Computed values

| Crystal | Functional | Remark | Result |
|---|---|---|---|
| amorphous Ge34Sb15Te51 | r²SCAN+rVV10 | a learned potential made the glass; this method failed its lab check; its conductivities tend to be low | κAF(100 K) 0.153 W/m·K; κAF(150 K) 0.159 W/m·K; κAF(200 K) 0.162 W/m·K; κAF(250 K) 0.163 W/m·K; κAF(400 K) 0.164 W/m·K; κAF(500 K) 0.165 W/m·K |
| Se0.39As0.37Ge0.24 glass | r²SCAN+rVV10 | a learned potential made the glass; this method failed its lab check; its conductivities tend to be low | κAF(600 K) 0.171 W/m·K |
| amorphous Si82Mg18 oxynitride with 15% N | r²SCAN+rVV10 | a learned potential made the glass; the cells have voids; this method failed its lab check; its conductivities tend to be low | κAF(100 K) 0.461 W/m·K; κAF(150 K) 0.667 W/m·K; κAF(200 K) 0.813 W/m·K; κAF(250 K) 0.918 W/m·K; κAF(400 K) 1.10 W/m·K; κAF(500 K) 1.17 W/m·K |
| Hf0.51Al0.2Y0.15La0.14Ox glass | r²SCAN+rVV10 | a learned potential made the glass; this method failed its lab check; its conductivities tend to be low | κAF(100 K) 0.388 W/m·K; κAF(150 K) 0.538 W/m·K; κAF(200 K) 0.651 W/m·K; κAF(250 K) 0.733 W/m·K; κAF(400 K) 0.865 W/m·K; κAF(500 K) 0.906 W/m·K |
| Se0.45Te0.4Ge0.1As0.05 glass | r²SCAN+rVV10 | a learned potential made the glass; this method failed its lab check; its conductivities tend to be low | κAF(600 K) 0.128 W/m·K |
| silicon calcium oxynitride glass (Si0.68Ca0.32O0.547N0.755) | r²SCAN+rVV10 | a learned potential made the glass; this method failed its lab check; its conductivities tend to be low | κAF(600 K) 1.20 W/m·K |
| aluminum-magnesium-oxygen glass (28.6 at.% Al, 14.3 at.% Mg and 57.1 at.% O) | r²SCAN+rVV10 | a learned potential made the glass; this method failed its lab check; its conductivities tend to be low | κAF(600 K) 1.81 W/m·K |
| amorphous Zr59Y31Ta10 oxide | r²SCAN+rVV10 | a learned potential made the glass; this method failed its lab check; its conductivities tend to be low | κAF(100 K) 0.478 W/m·K; κAF(150 K) 0.673 W/m·K; κAF(200 K) 0.810 W/m·K; κAF(250 K) 0.904 W/m·K; κAF(400 K) 1.05 W/m·K; κAF(500 K) 1.09 W/m·K |
| amorphous Sb34Ge12Se54 | r²SCAN+rVV10 | a learned potential made the glass; this method failed its lab check; its conductivities tend to be low | κAF(100 K) 0.141 W/m·K; κAF(150 K) 0.150 W/m·K; κAF(200 K) 0.153 W/m·K; κAF(250 K) 0.155 W/m·K; κAF(400 K) 0.157 W/m·K; κAF(500 K) 0.157 W/m·K |
| Hf0.81Ba0.19Ox glass | r²SCAN+rVV10 | a learned potential made the glass; this method failed its lab check; its conductivities tend to be low | κAF(600 K) 0.791 W/m·K |
| Hf0.65Mg0.18Al0.17Ox glass | r²SCAN+rVV10 | a learned potential made the glass; this method failed its lab check; its conductivities tend to be low | κAF(600 K) 1.00 W/m·K |
| amorphous La53Zr40Te7 oxide | r²SCAN+rVV10 | a learned potential made the glass; this method failed its lab check; its conductivities tend to be low | κAF(100 K) 0.399 W/m·K; κAF(150 K) 0.538 W/m·K; κAF(200 K) 0.634 W/m·K; κAF(250 K) 0.699 W/m·K; κAF(400 K) 0.796 W/m·K; κAF(500 K) 0.824 W/m·K |
| Si0.77K0.23Ox glass | r²SCAN+rVV10 | a learned potential made the glass; this method failed its lab check; its conductivities tend to be low | κAF(100 K) 0.379 W/m·K; κAF(150 K) 0.507 W/m·K; κAF(200 K) 0.597 W/m·K; κAF(250 K) 0.663 W/m·K; κAF(400 K) 0.781 W/m·K; κAF(500 K) 0.825 W/m·K |
| In0.7Mg0.3Ox glass | r²SCAN+rVV10 | a learned potential made the glass; this method failed its lab check; its conductivities tend to be low | κAF(100 K) 0.433 W/m·K; κAF(150 K) 0.587 W/m·K; κAF(200 K) 0.697 W/m·K; κAF(250 K) 0.773 W/m·K; κAF(400 K) 0.886 W/m·K; κAF(500 K) 0.919 W/m·K |
| antimony-selenium glass (25 at.% Sb and 75 at.% Se) | r²SCAN+rVV10 | a learned potential made the glass; this method failed its lab check; its conductivities tend to be low | κAF(600 K) 0.152 W/m·K |
| S0.73Te0.2As0.07 glass | r²SCAN+rVV10 | a learned potential made the glass; this method failed its lab check; its conductivities tend to be low | κAF(100 K) 0.135 W/m·K; κAF(150 K) 0.143 W/m·K; κAF(200 K) 0.147 W/m·K; κAF(250 K) 0.148 W/m·K; κAF(400 K) 0.150 W/m·K; κAF(500 K) 0.151 W/m·K |
| amorphous Zr50Hf25Y25 oxide | r²SCAN+rVV10 | a learned potential made the glass; this method failed its lab check; its conductivities tend to be low | κAF(600 K) 1.08 W/m·K |
| Si0.74Li0.2Ca0.06Ox glass | r²SCAN+rVV10 | a learned potential made the glass; this method failed its lab check; its conductivities tend to be low | κAF(600 K) 1.11 W/m·K |
| amorphous C83N9Si8 at 2.609 g/cm³ | r²SCAN+rVV10 | a learned potential made the glass; this method failed its lab check; its conductivities tend to be low | κAF(600 K) 2.37 W/m·K |
| indium tin oxide glass (Sn/(In+Sn) = 0.37) | r²SCAN+rVV10 | a learned potential made the glass; this method failed its lab check; its conductivities tend to be low | κAF(600 K) 0.903 W/m·K |
| Al0.63Zr0.27Hf0.1Ox glass | r²SCAN+rVV10 | a learned potential made the glass; this method failed its lab check; its conductivities tend to be low | κAF(100 K) 0.448 W/m·K; κAF(150 K) 0.690 W/m·K; κAF(200 K) 0.879 W/m·K; κAF(250 K) 1.02 W/m·K; κAF(400 K) 1.26 W/m·K; κAF(500 K) 1.33 W/m·K |
| tin indium gallium oxide glass (In/(Sn+In+Ga) = 0.25, Ga/(Sn+In+Ga) = 0.1) | r²SCAN+rVV10 | a learned potential made the glass; this method failed its lab check; its conductivities tend to be low | κAF(100 K) 0.440 W/m·K; κAF(150 K) 0.589 W/m·K; κAF(200 K) 0.693 W/m·K; κAF(250 K) 0.767 W/m·K; κAF(400 K) 0.882 W/m·K; κAF(500 K) 0.917 W/m·K |
| Se0.38Te0.37Ge0.25 glass | r²SCAN+rVV10 | a learned potential made the glass; this method failed its lab check; its conductivities tend to be low | κAF(100 K) 0.113 W/m·K; κAF(150 K) 0.118 W/m·K; κAF(200 K) 0.120 W/m·K; κAF(250 K) 0.121 W/m·K; κAF(400 K) 0.123 W/m·K; κAF(500 K) 0.123 W/m·K |
| Te0.43Ge0.4As0.1S0.07 glass | r²SCAN+rVV10 | a learned potential made the glass; this method failed its lab check; its conductivities tend to be low | κAF(100 K) 0.139 W/m·K; κAF(150 K) 0.146 W/m·K; κAF(200 K) 0.148 W/m·K; κAF(250 K) 0.150 W/m·K; κAF(400 K) 0.151 W/m·K; κAF(500 K) 0.152 W/m·K |
| amorphous P12Se88 | r²SCAN+rVV10 | a learned potential made the glass; this method failed its lab check; its conductivities tend to be low | κAF(100 K) 0.118 W/m·K; κAF(150 K) 0.123 W/m·K; κAF(200 K) 0.125 W/m·K; κAF(250 K) 0.126 W/m·K; κAF(400 K) 0.127 W/m·K; κAF(500 K) 0.128 W/m·K |
| amorphous Ge10Te60Se30 | r²SCAN+rVV10 | a learned potential made the glass; this method failed its lab check; its conductivities tend to be low | κAF(600 K) 0.132 W/m·K |
| Te0.54Ge0.23Sb0.23 glass | r²SCAN+rVV10 | a learned potential made the glass; this method failed its lab check; its conductivities tend to be low | κAF(600 K) 0.169 W/m·K |
| Se0.88Si0.12 glass | r²SCAN+rVV10 | a learned potential made the glass; this method failed its lab check; its conductivities tend to be low | κAF(600 K) 0.131 W/m·K |
| Te0.81Ge0.14Sb0.05 glass | r²SCAN+rVV10 | a learned potential made the glass; this method failed its lab check; its conductivities tend to be low | κAF(600 K) 0.134 W/m·K |
| Ti0.51Pb0.4Nb0.09Ox glass | r²SCAN+rVV10 | a learned potential made the glass; this method failed its lab check; its conductivities tend to be low | κAF(100 K) 0.324 W/m·K; κAF(150 K) 0.453 W/m·K; κAF(200 K) 0.545 W/m·K; κAF(250 K) 0.611 W/m·K; κAF(400 K) 0.718 W/m·K; κAF(500 K) 0.751 W/m·K |
| SnSiOx glass (Sn:Si = 70:30) | r²SCAN+rVV10 | a learned potential made the glass; this method failed its lab check; its conductivities tend to be low | κAF(100 K) 0.379 W/m·K; κAF(150 K) 0.494 W/m·K; κAF(200 K) 0.570 W/m·K; κAF(250 K) 0.622 W/m·K; κAF(400 K) 0.707 W/m·K; κAF(500 K) 0.734 W/m·K |
| Si0.77Mg0.23Ox glass | r²SCAN+rVV10 | a learned potential made the glass; this method failed its lab check; its conductivities tend to be low | κAF(100 K) 0.432 W/m·K; κAF(150 K) 0.604 W/m·K; κAF(200 K) 0.724 W/m·K; κAF(250 K) 0.809 W/m·K; κAF(400 K) 0.961 W/m·K; κAF(500 K) 1.02 W/m·K |